1. MgAgCu (space group P4/nmm), (100) surface, 7.6 Å film: r²SCAN+SOC WF 3.88 eV
2. BaZn3Ga (space group I4mm), (100) surface, 4.5 Å film: HSE06 D(E) averaged from about 0.2 eV below to about 0.2 eV above E_F 0.518 states/eV per atom